Ga3N2P [R32]
functional: rVV10
conduction-band effective mass: 0.20 mₑ

C22H12Te4 [P-1]
functional: r2SCAN+D3(BJ)
remark: doubtful
conduction-band effective mass: 2.92 mₑ

C46H44N6O2 [P-1]
functional: SCC-DFTB+LJ (tight binding)
remark: doubtful
conduction-band effective mass: 5.51 mₑ

Sr2GeO2Se2 [C2/m]
functional: DFT (PBEsol)
remark: doubtful
conduction-band effective mass: 0.24 mₑ

Be3Ge4MgP8 [C2], (001) plane strained biaxially by -2.25%, remaining dimensions unchanged
functional: HSE06 hybrid DFT
remark: doubtful
conduction-band effective mass: 0.33 mₑ

CaZrO3 [Cmcm]
functional: WC
conduction-band effective mass: 0.63 mₑ

ordered AlAs0.75Sb0.25 [R3m], ε_[0001] = -1%, uniaxial
functional: N12
conduction-band effective mass: 0.33 mₑ

KAlO2 [Pbca]
functional: HLE16
conduction-band effective mass: 0.53 mₑ

Br4HgIn [P-1]
functional: rev-vdW-DF2
conduction-band effective mass: 0.79 mₑ

Al2InO6Sc [P-3m1]
functional: DFT-LDA
conduction-band effective mass: 0.47 mₑ

Cu2HfS4Zn [Pmn2_1]
functional: BLYP
conduction-band effective mass: 1.02 mₑ

SrAg2Se2 [C2/c]
functional: HSE06 hybrid DFT
conduction-band effective mass: 0.21 mₑ